First-principles data

With RPBE on r2SCAN geometries, we obtain for Pd diffusion by exchange with a vacancy in TiSi2 in Fddd, orthorhombic (Si-site substitutional–vacancy pair, vacancy also on the Si site, a shortest and c longest axis) (remark: not checked against measurements) a solute-vacancy binding energy (positive if they attract) of 0.72 eV.

Calculations on gaseous NbH4 (name: niobium tetrahydride) with binary-encounter-Bethe (BEB) theory on Hartree-Fock orbitals with an ωB97M-V threshold (remark: not checked against measurements; Hartree-Fock's electronic state may differ from DFT's) yield a total electron-impact ionization cross section at 10 eV of 0.125 Å², a total electron-impact ionization cross section at 12 eV of 0.283 Å², a total electron-impact ionization cross section at 15 eV of 1.53 Å², a total electron-impact ionization cross section at 20 eV of 3.47 Å², a total electron-impact ionization cross section at 30 eV of 5.61 Å² and a total electron-impact ionization cross section at 50 eV of 6.84 Å².

Calculations on an O atom (bonded to C, and to Cu of the surface) of intact adsorbed MeCHO on adsorbate-free Cu (111) facet (1.14 nm⁻² coverage) with r2SCAN+rVV10 yield a bond length O-C of 1.22 Å, a bond length O-Cu (to the surface) of 2.13 Å and a height above the adsorbate-free surface's top heavy atom of 2.2 Å.

Calculations on diffusion of the Si self-interstitial along the coherent interface of C54 TiSi2(001) with O-terminated α-quartz SiO2(0001) (0.1° twist, 1:1 matching of 2D unit cells, -2.9% and -3.4% strain on the SiO2 side, axes a, b, c in order of increasing length) with DFT-PBEsol (remark: the same calculation in r2SCAN missed its lab check; an idealized interface; metastable, as the host can rebuild around the defect) yield a segregation energy from the same defect in bulk TiSi2 (negative if bound) of -1.63 eV.

With PBEsol on rescaled r2SCAN geometries, we obtain for a free-standing wire, 0.58 nm across and running along [2-1-10], of Pd2Si in P-62m, hexagonal (12-atom Pd8Si4 repeat unit) (remark: this method missed its lab check on elements' work functions; partly reconstructed from the ideal cut; counted from a Fermi level inside its gap) a work function of 4.54 eV.

With harmonic transition-state theory on rev-vdW-DF2, we obtain for the splitting of surface-bound MoNBr3 into surface-bound MoBr3 and one nitrogen adatom on the (001) face of beta-Mo2N terminated by molybdenum and nitrogen (remark: this method missed its lab check on barriers; the barrier may be far too high, as the path may not begin at the reactant's lowest pose; a reactant or product has no intact minimum) a log10 of the forward rate constant in s⁻¹ (200 °C) of -2.6, a log10 of the forward rate constant in s⁻¹ (300 °C) of 0.1 and a log10 of the forward rate constant in s⁻¹ (400 °C) of 2.1.

With r2SCAN+rVV10, we obtain for tetragonal (P42/nmc) ZrO2:Ga with Ga at a cation-site fraction of 6.25% and compensating V_O at an O-site fraction of 1.56% (lattice-matched to the polar phase's (001) plane under -3% biaxial strain, own minimum-energy orientation, cation disorder from a single Zr30Ga2O63 SQS) a volume per cation site of 32.76 Å³ and a mean in-plane stress (positive if tensile) of -7.7 GPa.

With r2SCAN+rVV10, we obtain for TiCl4 adsorbate on a clean GaN(10-10) substrate (intact molecule, surface coverage 1.01 nm^-2) (remark: partly dissociated, with a bond stretched by over 18%) a deformation energy of the surface of 2.62 eV, a deformation energy of the adsorbate of 5.71 eV, an interaction energy of the deformed adsorbate and surface of -11.84 eV, a nonlocal dispersion term of the adsorption energy of -0.65 eV, a zero-point energy change on adsorption of 0.03 eV and a highest harmonic wavenumber of the adsorbate of 348 cm-1.

Calculations on rutile TiO2 with 1 Mg for Ti and 1 O vacancy in 8 formula units (lowest arrangement found, (110) film clamped to the lattice of RuO2, space group P1, the ideal rutile cell's axes a ≤ b) with PBEsol on r2SCAN+rVV10 geometries (remark: not checked against measurements; for one orientation of the dopants) yield a mean Born effective charge of O along a of -2.79 e, a mean Born effective charge of O along b of -2.82 e and a mean Born effective charge of O along c of -3.09 e.

With rev-vdW-DF2//r2SCAN+rVV10, we obtain for the reaction 1/2 Br2(g) → Br(surface) on initially unpassivated, dimerized germanium (100) in the buckled p(2×2) structure, after adsorbing 4.7 bromine atoms per nm² (simulation cell with a 1.28 nm² cross-section parallel to the surface) (remark: r2SCAN+rVV10 missed its lab check on metals) a mean reaction energy (from zero up to this coverage) of -1.70 eV and a mean reaction energy (from 3.1 per nm² up to this coverage) of -1.59 eV.

With detailed balance with unit sticking on rev-vdW-DF2, we obtain for SiCl2 adsorbed on the Ni/Si-terminated NiSi(111) surface (remark: this method missed its lab check on binding energies) a log10 of the desorption rate constant in s⁻¹ (200 °C) of -7.6, a log10 of the desorption rate constant in s⁻¹ (300 °C) of -3.3 and a log10 of the desorption rate constant in s⁻¹ (400 °C) of -0.4.

With DFT-PBEsol, we obtain for Mg-doped rocksalt ZnO with 75% of the cation sites substituted (σ = 0, single SQS configuration, Mg36Zn12O48) (remark: not checked against measurements) a lattice constant a of 4.228 Å.